First-principles data

crystal; case; functional; remark; common logarithm of the barrier-crossing frequency per free site, in s⁻¹, from the gas at 1 Torr and 400 °C; common logarithm of the barrier-crossing frequency per free site, in s⁻¹, from the gas at 1 Torr and 600 °C; common logarithm of the barrier-crossing frequency per free site, in s⁻¹, from the gas at 1 Torr and 800 °C; common logarithm of the barrier-crossing frequency per free site, in s⁻¹, from the gas at 1 Torr and 1000 °C; base-10 logarithm of the rate constant (s⁻¹) at 400 °C, with the adsorbed state as the initial state; base-10 logarithm of the rate constant (s⁻¹) at 600 °C, with the adsorbed state as the initial state
H/Si(110) surface, H-covered everywhere but the reaction site; reaction SiH2Cl2(g) → SiH2Cl* + Cl* (dissociative adsorption) at two top atoms that surface each other across a trough (bare Si and bare Si), 1.25 nm² cell; transition-state theory on HSE06-D3(BJ)//r2SCAN+rVV10; "r2SCAN+rVV10 missed its lab check on barriers; a lower path may exist"; 1.6; 1.7; 1.8; 1.8; 9.1; 9.7